{"formula": "PtPdSe4", "sg": "P21/c", "case": "(010) surface, 11.8 Å film", "xc": "DFT (PBEsol)", "mean distance to the nearest neighbour [Å]": 2.388, "distance between the film's outermost nuclei [Å]": 10.69, "shortest distance between two atoms [Å]": 2.367}